PET-OMat-S (machine-learned potential) gives ordered AgGaS0.5Se1.5 (space group C2) an E_f of -0.47 eV per atom.
DFT (r2SCAN) gives Al substituting for Ge in Ti4Co7Ge6 (space group Im-3m) (1 in 12) a substitution energy of -0.07 eV.
r²SCAN+rVV10 gives VW3Cr4 (space group P4/mmm) a calculated band gap of 0.00 eV.
PET-MAD-S 1.6 (machine-learned potential) predicts that ordered Fr2KI2.5Cl0.5 (space group P-3m1) has a Debye temperature from elastic constants of 92.31 K.
DFT-PBEsol predicts that a Fe-on-Ni substitution in MnNiSn (space group F-43m) (on 1 of 8 sublattice sites) (remark: doubtful) has a D(E) averaged from about 0.4 eV below to about 0.4 eV above E_F of 0.650 states/eV per atom, a DOS spin polarization near E_F of 23.41 %, a total magnetic moment per cell of 22.97 Bohr magnetons and a highest spin moment of any atom of 3.285 Bohr magnetons.
DFT-PBEsol gives Yb3Ag2HgGe3 (space group Amm2) a cell volume per atom of 20.4 A^3/atom.
hybrid DFT (HSE06) gives the (110) facet of WPd2Ag (space group P4/mmm) (thickness t = 3.9 Å) a D(E) averaged from about 0.2 eV below to about 0.2 eV above E_F of 0.445 states/eV per atom.
DFT-PBEsol predicts that the (010) facet of TiCo2NiSi2 (space group P21/m) (thickness t = 7.3 Å) has a D(E) averaged from about 0.2 eV below to about 0.2 eV above E_F of 0.764 states/eV per atom.
r²SCAN+D4 gives an I-on-Te substitution in Sb3Te2 (space group R-3m) (on 1 of 26 sublattice sites) a D(E) averaged from about 0.4 eV below to about 0.4 eV above E_F of 0.462 states/eV per atom.
WC predicts that Tl2HgSiSe4 (space group I-42m) has a calculated minimum direct energy gap of 0.770 eV.
DFT-PBEsol predicts that a Cl-on-Br substitution in a sheet of Sr2SeBr2 (on 1 of 14 sublattice sites) (remark: doubtful) has an E_vac − E_CBM of 3.31 eV.
BLYP gives a neutral As self-interstitial in ordered CoAs0.25Sb0.75 (space group Pmm2) (pure-element reservoirs, 32-atom supercell) (remark: doubtful: it includes the strain energy of another functional's geometry) a ΔE_f of 5.11 eV.